First-principles data

r²SCAN+U gives CaMn(BO3)2 (No. 148) (at a temperature of 300 K) a median mean free path (MFP) of heat-conducting phonons of 45 nm, a median speed of heat-carrying phonons of 4.3 km s⁻¹ and a thermal-conductivity-weighted median phonon lifetime of 8.2 ps.

HSE06 gives SrCaAs2O7 (No. 2) an optical dielectric constant of 2.89, a refractive index of 1.70, a birefringence of 0.034, a reflectivity below the band gap of 0.067 and an electronic polarisability of 14.2 Å³ per formula unit.